With DFT (LDA), we obtain for BiSbSe2Te (R3m) (remark: doubtful: the gap is so narrow that the bands may be inverted) a hole mass (harmonic mean over directions) of 0.119 m_e.
With DFT (PBE), we obtain for lithium tetraselenophosphate (I-42m, no. 121) a hole mass (harmonic mean over directions) of 1.052 m_e.
Calculations on NaLi3InVO6 (P1, no. 1) with DFT (PBEsol) (remark: doubtful) yield a hole mass (harmonic mean over directions) of 4.648 m_e.
Calculations on Sc2TiSiO7 (Cm, no. 8) with revTPSS (remark: doubtful) yield a hole mass (harmonic mean over directions) of 4.520 m_e.